Computed values

tungsten molybdenum selenide (W₇MoSe₁₆) (P-6m2), Se self-interstitial (Seᵢ); HSE06 (remark: further charges may be stable); (0/2-) defect level above the top of the valence band: 1.45 eV; (0/2-) defect level below the bottom of the conduction band: 0.04 eV
Tl₂SiS₃ (P-1), Si self-interstitial (Siᵢ); HSE06 (remark: further charges may be stable); (+/0) defect level above the top of the valence band: 1.83 eV; (+/0) defect level below the bottom of the conduction band: 0.81 eV
TbAu2Si2 (I4/mmm), (001) surface, ending in half a plane of Au over Si; r2SCAN; surface energy per unit area: 1.1 J m-2
TaI₂Cl₂ (Immm), F incorporated on the Cl sublattice (FCl), in equilibrium with the competing phases the host would decompose into; r2SCAN+rVV10 with HSE06 band edges; formation energy for EF in the middle of the band gap: 0.09 eV